Calculated properties

| Crystal | Case | Method | Remark | Result |
|---|---|---|---|---|
| freestanding ZrO2 membrane with (101) faces and 10 cation layers, derived from the tetragonal P42/nmc polymorph | indexed with a = 3.6 Å, b = 3.6 Å, c = 5.2 Å, no adsorbates | r2SCAN+rVV10 | not checked against measurements | average Bader charge per cation in cation layer 1 from each surface, both sides averaged 2.67 e; average Bader charge per cation in cation layer 2 from each surface, both sides averaged 2.69 e; average Bader charge per cation in cation layer 3 from each surface, both sides averaged 2.69 e; average Bader charge per cation in cation layer 4 from each surface, both sides averaged 2.69 e; average Bader charge per cation in cation layer 5 from each surface, both sides averaged 2.69 e |
| free-standing Hf0.5Zr0.5O2 slab (parent phase: monoclinic P21/c, orientation: (100), cation layers: 6) | alternate-plane Hf/Zr ordering, ε_biaxial = -3%, bare surfaces | r2SCAN+rVV10 | not checked against measurements | average Bader charge per cation in cation layer 1 from each surface, both sides averaged 2.58 e; average Bader charge per cation in cation layer 2 from each surface, both sides averaged 2.65 e; average Bader charge per cation in cation layer 3 from each surface, both sides averaged 2.66 e |
| freestanding (111) membrane of 4 cation layers taken from the rhombohedral R3 polymorph of HfO2 | surfaces labeled by the direction of P in the as-cut film, nothing adsorbed, axes of the 5.1 × 5.1 × 5.1 Å cell | r2SCAN+rVV10 | not checked against measurements; the film left that phase as it relaxed, and what it became depends on the search | mean Bader charge of the cations in cation layer 1 from the face the polarization points toward 2.63 e; mean Bader charge of the cations in cation layer 2 from the face the polarization points toward 2.66 e; mean Bader charge of the cations in cation layer 3 from the face the polarization points toward 2.66 e; mean Bader charge of the cations in cation layer 4 from the face the polarization points toward 2.64 e |